Calculations on Ni5PdIrCoSi8 (Pm) with MACE-MPA-0 (machine-learned potential) yield an atomic volume of 13 Å³/atom.